formula  system  functional  remark  result
O vacancy binding two H atoms in amorphous Ga-Zn-O (Ga:Zn = 2:1)  average over 3 sites with 3 Ga around the site  DFT-HSE06  a learned potential made the glass; not checked against measurements  lowest single-jump barrier, M–H → M′–H, charge 0 1.09 eV; minimum elementary-step reaction barrier from two metal-coordinated H to one metal-coordinated H plus a hydroxyl (defect charge 0) 1.72 eV
interstitial H in amorphous In-Ga-Zn oxide (In:Ga:Zn = 2:1:2)  mean over 4 sites with 2 Zn around the site  DFT-HSE06  a learned potential made the glass; not checked against measurements; in r2SCAN it would probably ionise first at some sites  lowest single-jump barrier, M–H → M′–H, charge -1 0.68 eV
molecule of H2 occupying an interstice of an amorphous InGaZnO4 network quenched at 3 kelvin per picosecond  mean over sites beside voids  DFT-r2SCAN  a learned potential made the glass; not checked against measurements  lowest elementary-step barrier from H2 to a metal-bound hydrogen atom and a hydroxyl group in the 0 charge state 0.60 eV; E_mig of the lowest-barrier single jump of H2 at q = 0 0.83 eV
an O vacancy holding one H in amorphous In-Ga-Zn oxide (In:Ga:Zn = 4:1:1)  mean over 3 sites with 3 In + 1 Zn around the site  DFT-HSE06  a learned potential made the glass; not checked against measurements; in r2SCAN it would probably ionise first at some sites  lowest elementary-step barrier for H leaving a metal to become a hydroxyl, charge +1 1.19 eV; lowest single-jump barrier, M–H → M′–H, charge +1 1.91 eV
O vacancy occupied by two H in amorphous In-Ga-Zn oxide with In:Ga:Zn = 1:2:1  site-averaged value  HISS  a learned potential made the glass; not checked against measurements  minimum elementary-step reaction barrier from two metal-coordinated H to one metal-coordinated H plus a hydroxyl (defect charge 0) 1.35 eV; lowest single-jump barrier, M–H → M′–H, charge 0 0.73 eV
interstitial H in amorphous In-Ga-Zn oxide (In:Ga:Zn = 2:3:1)  mean over 5 sites with 1 Ga + 1 Zn around the site  DFT-HSE06  a learned potential made the glass; not checked against measurements; in r2SCAN it would probably ionise first at some sites  lowest single-jump barrier, M–H → M′–H, charge -1 0.67 eV
one H atom captured in an O vacancy in a-InGaZnO_x (In:Ga:Zn = 3:1:2)  site-averaged value  HISS  a learned potential made the glass; not checked against measurements; in r2SCAN it would probably ionise first at some sites  lowest elementary-step barrier for H leaving a metal to become a hydroxyl, charge +1 1.44 eV; lowest single-jump barrier, M–H → M′–H, charge +1 1.61 eV
one H atom captured in an O vacancy in a-InGaZnO_x (In:Ga:Zn = 2:1:1)  site-averaged value  HISS  a learned potential made the glass; not checked against measurements  lowest elementary-step barrier for H leaving a metal to become a hydroxyl, charge +1 1.49 eV; lowest single-jump barrier, M–H → M′–H, charge +1 1.85 eV
vacant O site in amorphous In–Ga–Zn oxide (In:Ga:Zn = 10:1:1)  4 In in the first coordination shell of the O site, averaged over 9 sites  DFT-HSE06  a learned potential made the glass; not checked against measurements  E_m,min for one vacancy hop, q = +2 0.35 eV
an interstitial H2 molecule in amorphous In-Zn oxide (In:Zn = 1:3)  mean over sites beside voids  HSE06 (relaxed in HSE06)  a learned potential made the glass; not checked against measurements  lowest elementary-step barrier from H2 to a metal-bound hydrogen atom and a hydroxyl group in the 0 charge state 0.37 eV; E_mig of the lowest-barrier single jump of H2 at q = 0 0.88 eV
an O vacancy in amorphous In-Zn oxide (In:Zn = 1:2)  mean over sites  HSE06 (relaxed in HSE06)  a learned potential made the glass; not checked against measurements  E_m,min for one vacancy hop, q = +2 0.47 eV
an O vacancy holding two H in amorphous In-Ga-Zn oxide (In:Ga:Zn = 5:1:6)  mean over sites  DFT-r2SCAN  a learned potential made the glass; not checked against measurements  lowest single-jump barrier, M–H → M′–H, charge 0 0.69 eV
H interstitial in amorphous In-Ga-O (In:Ga = 3:1)  site-averaged value  DD-PBE0  a learned potential made the glass; not checked against measurements; in r2SCAN it would probably ionise first at some sites  lowest single-jump barrier, M–H → M′–H, charge -1 0.76 eV
H_i in a-Ga2O3  site-averaged value  HISS  a learned potential made the glass; not checked against measurements  lowest one-hop O–O proton transfer barrier, q = +1 0.72 eV; lowest elementary-step barrier for H leaving a metal to become a hydroxyl, charge -1 1.59 eV
O vacancy binding two H atoms in amorphous In-Zn-O (In:Zn = 1:5)  site-averaged value  HSE06 (relaxed in HSE06)  a learned potential made the glass; not checked against measurements; a larger cell would probably lower r2SCAN's barrier at most sites  minimum elementary-step reaction barrier from two metal-coordinated H to one metal-coordinated H plus a hydroxyl (defect charge 0) 1.19 eV
an interstitial H2 molecule in amorphous Ga-Zn oxide (Ga:Zn = 1:1)  mean over sites beside voids  HSE06 (relaxed in HSE06)  a learned potential made the glass; not checked against measurements  lowest elementary-step barrier from H2 to a metal-bound hydrogen atom and a hydroxyl group in the 0 charge state 0.65 eV; E_mig of the lowest-barrier single jump of H2 at q = 0 0.75 eV
vacant O site in amorphous In–Ga–Zn oxide (In:Ga:Zn = 2:1:3)  averaged over 5 sites whose O site has 2 In and 2 Zn neighbours  DFT-HSE06  a learned potential made the glass; not checked against measurements  E_m,min for one vacancy hop, q = +2 0.54 eV
an interstitial H2 molecule in amorphous In-Ga-Zn oxide (In:Ga:Zn = 1:1:4)  mean over sites beside voids  HSE06 (relaxed in HSE06)  a learned potential made the glass; not checked against measurements  lowest elementary-step barrier from H2 to a metal-bound hydrogen atom and a hydroxyl group in the 0 charge state 0.40 eV; E_mig of the lowest-barrier single jump of H2 at q = 0 0.87 eV
O vacancy binding two H atoms in amorphous In-Zn-O (In:Zn = 5:1)  site-averaged value  DD-PBE0  a learned potential made the glass; not checked against measurements; a larger cell would probably lower r2SCAN's barrier at some sites  minimum elementary-step reaction barrier from two metal-coordinated H to one metal-coordinated H plus a hydroxyl (defect charge 0) 1.09 eV
an O vacancy in amorphous Ga-Zn oxide (Ga:Zn = 1:5)  mean over 3 sites with 2 Ga + 1 Zn around the O site  DFT-HSE06  a learned potential made the glass; not checked against measurements  E_m,min for one vacancy hop, q = +2 0.93 eV
O vacancy holding one H in amorphous Ga-Zn oxide (Ga:Zn = 1:2)  average, 4 sites, each with 2 Ga + 1 Zn around it  DFT-HSE06  a learned potential made the glass; not checked against measurements  lowest elementary-step barrier for H leaving a metal to become a hydroxyl, charge +1 1.41 eV; lowest single-jump barrier, M–H → M′–H, charge +1 1.62 eV
an O vacancy holding one H in amorphous In-Ga-Zn oxide (In:Ga:Zn = 4:2:3)  mean over 3 sites with 3 In + 1 Zn around the site  DFT-HSE06  a learned potential made the glass; not checked against measurements; in r2SCAN it would probably ionise first at some sites  lowest elementary-step barrier for H leaving a metal to become a hydroxyl, charge +1 1.26 eV
oxygen vacancy (V_O) in amorphous gallium zinc oxide with Ga:Zn = 5:1  site-averaged value  DD-PBE0  a learned potential made the glass; not checked against measurements; in r2SCAN it would probably ionise first at most sites; a larger cell would probably lower r2SCAN's barrier at most sites  E_m,min for one vacancy hop, q = 0 2.12 eV
oxygen vacancy (V_O) in amorphous indium gallium oxide with In:Ga = 1:5  site-averaged value  HSE06 (relaxed in HSE06)  a learned potential made the glass; not checked against measurements; only 12 of 32 sites gave a value; in r2SCAN it would probably ionise first at most sites; a larger cell would probably lower r2SCAN's barrier at most sites  E_m,min for one vacancy hop, q = 0 2.02 eV